{"formula": "B2MnO6Sn2", "sg": "C2/m, No. 12", "xc": "r²SCAN+U+rVV10", "field gradient Vzz (Mn) [×10²¹ V/m²]": 3.84, "field gradient's asymmetry (Mn)": 0.06, "quadrupole coupling size (Mn) [MHz]": 30.6, "highest NQR line (Mn) [MHz]": 9.18, "field gradient Vzz (Sn) [×10²¹ V/m²]": -26.3, "field gradient's asymmetry (Sn)": 0.19}
{"formula": "Ag2LaO2PuSe2", "sg": "P4mm, No. 99", "xc": "DFT (r2SCAN)", "field gradient Vzz (Ag) [×10²¹ V/m²]": -1.77, "field gradient's asymmetry (Ag)": 0.92, "field gradient Vzz (La) [×10²¹ V/m²]": 8.97, "field gradient's asymmetry (La)": 0.01, "quadrupole coupling size (La) [MHz]": 44.7, "highest NQR line (La) [MHz]": 9.58}
{"formula": "Ba3InTi2O9", "sg": "P-3m1", "xc": "DFT (r2SCAN)", "field gradient Vzz (In) [×10²¹ V/m²]": -1.12, "field gradient's asymmetry (In)": 0.00, "quadrupole coupling size (In) [MHz]": 21.0, "highest NQR line (In) [MHz]": 3.50, "field gradient Vzz (Ti) [×10²¹ V/m²]": 0.49, "field gradient's asymmetry (Ti)": 0.00}
{"formula": "chalcopyrite copper indium diselenide", "xc": "DFT (r2SCAN)", "field gradient Vzz (Cu) [×10²¹ V/m²]": 0.15, "field gradient's asymmetry (Cu)": 0.00, "quadrupole coupling size (Cu) [MHz]": 0.790, "highest NQR line (Cu) [MHz]": 0.395, "field gradient Vzz (In) [×10²¹ V/m²]": 0.33, "field gradient's asymmetry (In)": 0.00}
{"formula": "Pd4Ag3Au", "sg": "I4/mmm", "xc": "DFT (r2SCAN)", "field gradient Vzz (Pd) [×10²¹ V/m²]": -2.19, "field gradient's asymmetry (Pd)": 0.55, "quadrupole coupling size (Pd) [MHz]": 34.9, "highest NQR line (Pd) [MHz]": 9.94}
{"formula": "Hf-Mn-Fe compound Hf3Mn2Fe7", "sg": "R-3m, No. 166", "xc": "DFT (r2SCAN)", "field gradient Vzz (Mn) [×10²¹ V/m²]": -5.20, "field gradient's asymmetry (Mn)": 0.00, "quadrupole coupling size (Mn) [MHz]": 41.5, "highest NQR line (Mn) [MHz]": 12.4}
{"formula": "Rb3La2NdS6 (rubidium lanthanum neodymium sulfide)", "sg": "C2/m, No. 12", "xc": "r²SCAN+rVV10", "field gradient Vzz (La) [×10²¹ V/m²]": 6.08, "field gradient's asymmetry (La)": 0.00, "quadrupole coupling size (La) [MHz]": 30.3, "highest NQR line (La) [MHz]": 6.49}
{"formula": "RbLaSe4 (rubidium lanthanum selenide)", "sg": "P4/nbm, No. 125", "xc": "r²SCAN+rVV10", "field gradient Vzz (Rb) [×10²¹ V/m²]": -2.72, "field gradient's asymmetry (Rb)": 0.00, "quadrupole coupling size (Rb) [MHz]": 8.78, "highest NQR line (Rb) [MHz]": 4.39, "field gradient Vzz (La) [×10²¹ V/m²]": 1.73, "field gradient's asymmetry (La)": 0.00}